Simulation summary

| formula | symmetry | method | result |
|---|---|---|---|
| La2ON | R-3m | r²SCAN | volume per atom 17.8 A^3/atom |
| orthorhombic Ba₂WO₅ | Pnma | r2SCAN, from the elastic constants | longitudinal sound velocity v_l (polycrystalline average) 4.59 km/s; polycrystalline transverse sound velocity 2.56 km/s; elastic Debye temperature 341 K |
| orthorhombic ScNi₄Ge | Cccm | r²SCAN | volume per atom 13.0 A^3/atom |
| monoclinic Sc₂Ga₄O₉ | C2/m | HSE06 | theoretical band gap E_g 4.57 eV |